Calculated properties

Crystal, Space group, System, Theory, Remark, Result
F-covered Si(100)-p(2×1) with all dimers doubly occupied (one F per dimer Si), -, "N atom (in C2H6N; bonded to 2 C, and to Si of the surface) of reacted HfCp(NMe2)3 (split into C9H17FHfN2 (with F from the slab, with no bond to the surface) and C2H6N (on Si)), coverage 0.85 per nm²", r²SCAN ΔSCF on r²SCAN+rVV10 geometries, not checked against measurements; other products may be lower, "N 1s core-level shift (CLS) vs. N bonded to 2 C and Hf in gas-phase CpHf(NMe2)3, averaged over 3 such atoms 1.11 eV; ΔEIS(N 1s) relative to N bonded to 2 C and Hf in gaseous HfCp(NMe2)3, averaged over 3 such atoms 2.44 eV; relaxation contribution to the N 1s BE shift relative to N bonded to 2 C and Hf in the free HfCp(NMe2)3 molecule, a mean over 3 such atoms -1.33 eV"
ZnO, P6_3mc, "(0001) surface, wurtzite structure, 20.9 Å slab, with a stepped cut in a cell of 6.48 × 6.48 Å at 60°, on one of the slab's two faces, for the Zn atom 1.65 Å below the outermost atom", r²SCAN, may depend on the slab's thickness, q_Bader 1.23 e; closest Zn-O contact 1.878 Å
α-cristobalite SiO2(101) with 2.4 OSiMe3 and 2.4 OH per nm², -, "intact adsorbed NbCl5, coverage 0.61 per nm²", r²SCAN on r²SCAN+rVV10 geometries, one of several forms of this termination, vacuum-level shift upon adsorption (vs. the adsorbate-free surface) 0.36 eV
monoclinic ZrO2, P21/c, "Pt on Zr's site, net spin 1 μB at charge -3 and 0 μB at charge -4, in a metastable form at charge -4", DD-r²SCAN, one charge is never the lowest (negative U); it has rearranged away from the named sites; a lower electronic state was found; such values missed their lab check, "reorganisation energy λ for q = -3, starting at the q = -4 equilibrium geometry 1.54 eV; Huang–Rhys factor S for relaxation in charge state -3 from the geometry of charge state -4 74; effective phonon energy ħΩ in charge state -3, along the -3/-4 configuration coordinate 18 meV; reorganisation energy λ for q = -4, starting at the q = -3 equilibrium geometry 1.59 eV; Huang–Rhys factor S for relaxation in charge state -4 from the geometry of charge state -3 68; effective phonon energy ħΩ in charge state -4, along the -3/-4 configuration coordinate 20 meV"
cubic Y2O3, -, "Vac_Y–N_O complex, charge 0, spin 1, on the Y site with 6 O at a mean 2.28 Å, about C1 symmetry, nucleus: Y with 5 O at 2.18 to 2.31 Å and 1 N at 2.75 Å, 2.75 Å from the atom with the most spin", PBEsol on HSE06 geometries, -, atomic spin population (Voronoi partitioning) 0.025 electrons
RuO2, P42/mnm, "P trapped at a vacancy of Ru, P next to 6 O", r²SCAN, "not checked against measurements; run without spin, though r2SCAN would give the crystal moments", "binding energy of interstitial phosphorus to the vacancy excluding ZPE (positive for attraction) 5.48 eV; Eb of interstitial P to the vacancy (with ZPE, Eb > 0 for attraction) 5.52 eV"
Al2Cu, I4/mcm, "suspended (100)-oriented film, 0.8 nm in thickness,, 8 atomic layers, both faces Al-terminated and cut 1.09 Å above the next Al layer, with 3.5 N atoms/nm² adsorbed in an ordered layer on the top face, 300 K, current along [010]", PBEsol on rescaled r²SCAN geometries, not checked against measurements; partly reconstructed from the ideal cut, ballistic-limit G/W (chemical potential shift Δμ = -0.2 eV) 5.00 G₀/nm; ballistic-limit G/W (chemical potential shift Δμ = -0.1 eV) 5.65 G₀/nm; ballistic-limit G/W (chemical potential shift Δμ = +0.1 eV) 5.20 G₀/nm; ballistic-limit G/W (chemical potential shift Δμ = +0.2 eV) 4.80 G₀/nm
amorphous gallium zinc oxide with an atomic Ga:Zn ratio of 1:1, -, "O atom (bonded to 1 Ga and 2 Zn; 3.42 Å from the defect) at an O vacancy holding one H (charge +1; as H on metal; the missing O was bonded to 1 Ga and 3 Zn; nearest metals Ga at 1.9 Å, Zn at 2.1 Å, Zn at 2.7 Å, Ga at 2.8 Å and Zn at 3.1 Å)", LAK on r²SCAN geometries, such values missed their lab check; a learned potential made the glass, oxygen-17 quadrupolar coupling C_Q 4.47 MHz
fluorinated α-phase Al2O3(0001) with 10.2 F per square nanometre, -, "ligand transfer F* + SiCl4 → Cl* + SiFCl3, which hands Cl to a top Al atom (originally bonded to 2 O and 2 F; already with 1 Cl in place of as many F), 1.37 nm² cell", HSE06-D3(BJ)//r²SCAN+rVV10, r2SCAN+rVV10 missed its lab check on barriers; a lower path may exist; other bonds change too; the product has a lower form; the starting surface has a lower form, "overall activation energy with desorption included, taken as the largest climb from any state to a later one 2.47 eV"
wurtzite Al0.86B0.14N(0001) capacitor with short-circuited W(111) electrodes, -, "8 cation planes thick, ordered alloy with zigzag chains of the rarer cation, bcc W strained to fit the film, abrupt single-domain model", r²SCAN+rVV10, not checked against measurements, electric field across the film thickness (negative when opposing the polarisation) -4.3 MV/cm
low-density a-InGaZnO4 model with ρ = 5.24 g·cm⁻³, -, "Ga atom (bonded to 4 O; 3.33 Å from the defect) at an O vacancy with one H 2.3 Å away (charge +1; as H on metal; the missing O was bonded to 1 In, 1 Ga and 1 Zn; the metals nearest to the vacant site are In at 2.1 Å, Zn at 2.4 Å, Ga at 3.3 Å, In at 3.5 Å and Zn at 3.7 Å)", HSE06 on r²SCAN geometries, such values missed their lab check; a learned potential made the glass; includes a lasting rearrangement of the glass, ⁷¹Ga quadrupole coupling C_Q (eQV_zz/h) 15.2 MHz
adatom of Ni on free-standing puckered monolayer GeSe, -, -, HSE, "the same atoms are lower as another defect; such sites, shapes and spins missed their lab check", "vertical height of Ni above the outermost atomic layer of the monolayer, charge state +1 0.63 Å; QB(Ni) at q = +1 0.28 e; overall spin moment when the charge is 0 0.0 μB; separation between the Ni atom and its closest neighbour, Se, for q = 0 2.23 Å; QB(Ni) at q = 0 -0.05 e; overall spin moment when the charge is -1 1 μB"
(0001) surface of ruthenium with every fcc hollow occupied by one hydrogen atom, -, "C atom (in a molecule with no bond to the surface; bonded to 3 H and Si; one of 3 alike) of intact adsorbed trimethyl(pyrrolidino)silane, coverage 0.99 per nm²", r²SCAN on r²SCAN+rVV10 geometries, -, Q_Bader of C (ground state) -0.70 e; range (max − min) of C 1s shifts over like atoms in the initial-state approximation 0.05 eV
am-HfO2 with a surface F concentration of 6.7 at./nm², -, "surface Hf atom (bonded to 4 O and 2 F, and to N of the adsorbate; 3.3 Å below the adsorbate-free surface's top heavy atom) beside intact adsorbed N2H4, coverage 0.84 per nm²", PBEsol ΔSCF on r²SCAN+rVV10 geometries, "its lab check passed, but had no case like this; one small patch, and a learned potential made the glass; the surface is metastable, as it has a lower form; its calibration, in a metal, may not carry over; a bond of the surface opens; less sure for a transition metal in a compound", BE(Hf 4f7/2) relative to E_vac of the surface prior to adsorption (single-line experimental calibration) 22.23 eV
AlIn3As4, P-43m, "Er_Al defect, an ordered alloy", DD-RSH-CAM, -, only stable charge state 0.00 e
the reaction Ta(CH3OH)(CH3O)4(NH2)* → Ta(CH3O)4(NH2)* + CH3OH* on N-terminated ε-TaN(10-11), -, -, harmonic transition-state theory on RPBE//rev-vdW-DF2, a bond is so stretched that an adsorbate may be little more than its pieces, "log₁₀(k_−1/s⁻¹), reverse step, per site with θ = 1 for each reacting adsorbate, T = 300 °C -0.7"